r2SCAN ΔSCF on r2SCAN+rVV10 geometries run on hydroxyl-terminated wurtzite ZnO(0001) with bridging OH at a surface density of 5.6 nm⁻², Zn atom (bonded to 2 C, and to O and 2 Zn of the surface) of intact adsorbed ZnEt2, coverage 0.92 per nm² (remark: its lab check passed, but had no case like this; the slab has an unscreened polarization field; the slab's own field lowers the top's lines by roughly 0.2 eV against the substrate's; at best metastable, as a reacted form is lower; a bond of the surface opens) finished: Zn 2p3/2 binding energy shift relative to the substrate peak = 1.12 eV, Zn 2p3/2 CLS in the initial-state approximation, relative to the substrate peak = 1.60 eV